DFT results

DFT (PBEsol) gives ZrAu₃ [Pmmn] (after r2SCAN structural relaxation, unit cell with a < c < b) a product of bulk resistivity and electron mean free path for current along a, with constant mean free path of 17.4 ×10⁻¹⁶ Ω m², a b-axis ρ₀λ figure of merit in the constant-mean-free-path approximation of 9.30 ×10⁻¹⁶ Ω m², a product of bulk resistivity and electron mean free path for current along c, with constant mean free path of 20.4 ×10⁻¹⁶ Ω m² and a ρλ product (constant mean free path, from the direction-averaged conductivity) of 14.0 ×10⁻¹⁶ Ω m². HSE06 ΔSCF on r²SCAN geometries predicts that a Zn atom (with a share of the trapped electrons; neighbours O at 2.08, 2.15, 2.22 and 2.23 Å; nearest metal In at 2.56 Å; 4.61 Å from the defect) at interstitial H (charge -1; as a hydroxyl; nearest metals Ga at 2.3 Å, In at 2.4 Å, Ga at 2.4 Å, Ga at 2.6 Å and In at 3.0 Å) in amorphous form of InGaZnO₄ (remark: not checked against measurements; a learned potential made the glass; metals trap two of the electrons, and in HSE06 such forms are almost never as stable as charge +1; includes a lasting rearrangement of the glass; without the cell's charged background, about 0.2 eV higher per unit of positive charge) has a Zn 2p core-level shift (CLS) from the mean Zn binding energy in the pristine film of 0.03 eV. r²SCAN+rVV10 predicts that an antiparallel bilayer of HfSe2 on ZrSe2 with its upper layer shifted 7/12 of the cell's long diagonal from AbC CbA stacking (sites lettered from the bottom, anions in capitals, strained to a common lattice, AbC AcB is at 1/3) (remark: not checked against measurements) has an energy difference relative to the AbC AcB stacking configuration of 9.17 meV per unit cell, a van der Waals gap (distance between facing atomic planes) of 3.231 Å and a potential step (top vacuum minus bottom vacuum) of -14.9 mV. r²SCAN-D4//ωB97X-D3(BJ) predicts that the gas-phase dissociative electron attachment e⁻ + ZnEt(NCO) → ZnEt⁻ + NCO (remark: not checked against measurements) has an Eth (thermochemical, 0 K) of 3.72 eV. ωB97M-V/C-PCM//B3LYP-D4 gives Si–O bond cleavage in Si(OH)₃-OGa(OH)₂(H₂O) (gallium silicate cluster model) by HF in aqueous solution (3 additional explicit water molecules, 1 M etchant, associative mechanism) (remark: this method missed its lab check; includes the metal's uptake of water; the metal may hold too few waters; forms with a further bridge, which can be much lower, were left out) a Gibbs free energy of the product complex relative to the separated reactants at 25 °C of -10.5 kJ mol⁻¹. harmonic transition-state theory on r²SCAN+rVV10//rev-vdW-DF2 gives Ta(HI)(NH)I₄(ads) → Ta(NH)I₄(ads) + HI(ads) on ε-TaN(101̄1) (N termination) (remark: the same calculation in rev-vdW-DF2 missed its lab check on barriers; a reactant or product has no intact minimum; further bonds break past the saddle) a common logarithm of the rate constant of the back reaction in s⁻¹ per site, at 300 °C and unit coverages of -13.9. RPBE//r²SCAN+rVV10 predicts that the etch step (*Si)2CF2 + F2(g) → (*Si)CF3 + *SiF (F2 breaking the C-Si back bond; once the site has reacted with 1 F2; C in place of the reacting Si atom) on dimerized Si(100)-(2×1) with one terminal Si-F bond per dimer atom (simulation cell of 1.18 nm²) (remark: not checked against measurements) has a reaction energy from separated reactants to product of -4.81 eV and a relative energy of the product at the best site found (separated reactants as zero) of -5.41 eV. r²SCAN + T-matrix and Boltzmann transport gives Na on Mg's site in MgO [Fm-3m] (charge -1, no free-carrier scattering, 1e20 defects/cm³) (remark: this method missed its lab check on dopants that give free carriers) a mean phonon-defect scattering rate τ⁻¹ at 2 THz from the mass perturbation VM alone of 0.00026 ns⁻¹, a mean phonon-defect scattering rate τ⁻¹ at 3 THz from the mass perturbation VM alone of 0.0014 ns⁻¹, a mean phonon-defect scattering rate τ⁻¹ at 4 THz from the mass perturbation VM alone of 0.0050 ns⁻¹, a mean phonon-defect scattering rate τ⁻¹ at 6 THz from the mass perturbation VM alone of 0.036 ns⁻¹, a mean phonon-defect scattering rate τ⁻¹ at 8 THz from the mass perturbation VM alone of 0.34 ns⁻¹ and a mean phonon-defect scattering rate τ⁻¹ at 12 THz from the mass perturbation VM alone of 0.37 ns⁻¹.